Computed values

When the tungsten-barium pair (W_Hf–Ba_Hf) in monoclinic HfO2 (No. 14) (lowest-energy structure taken separately for each charge) is calculated with HSE (remark: not checked against measurements), the change in formation energy at a hydrostatic volume change of -1.5% (charge 0) is 308 meV, the change in formation energy at a hydrostatic volume change of +1.5% (charge 0) is -337 meV, the change in formation energy at -2% biaxial strain in the (001) plane (charge 0) is 403 meV, the change in formation energy at +2% biaxial strain in the (001) plane (charge 0) is -579 meV, the change in formation energy at -1% strain under uniaxial stress along [100] (charge 0) is 112 meV and the change in formation energy at +1% strain under uniaxial stress along [100] (charge 0) is -129 meV.
When the hydrogen-magnesium pair (H_i–Mg_Si) in 4H-SiC (lowest-energy structure taken separately for each charge) is calculated with HSE (remark: not checked against measurements), the change in formation energy at a hydrostatic volume change of -1.5% (charge 0) is 213 meV, the change in formation energy at a hydrostatic volume change of +1.5% (charge 0) is -215 meV, the change in formation energy at -2% biaxial strain in the (001) plane (charge 0) is 503 meV, the change in formation energy at +2% biaxial strain in the (001) plane (charge 0) is -537 meV, the change in formation energy at -1% strain under uniaxial stress along [100] in the most favourable orientation (charge 0) is 70 meV and the change in formation energy at +1% strain under uniaxial stress along [100] in the most favourable orientation (charge 0) is -139 meV.